First-principles data

4H hexagonal Ag, -1% uniaxial strain along [0001] by mBEEF → density of states within about 0.2 eV of the Fermi level 0.267 states/eV per atom, mean Fermi velocity 14.25 10⁵ m/s
Cr2Ir3Pt3 (Fmmm, #69), on the lattice of Cr2Co3Ir3 by r2SCAN meta-GGA → density of states within about 0.2 eV of the Fermi level 0.755 states/eV per atom, spin polarisation near the Fermi level 57.42 %, largest spin moment on one atom 2.482 μB
Fe12NiPd3 (Pm-3m, #221), on the lattice of Fe12Co3Ni by HSE06 hybrid DFT → net magnetic moment 2.41 μB/atom
UCo5Si3 (P4/mmm, #123) by DFT (PBEsol) → largest spin moment on one atom 0.601 μB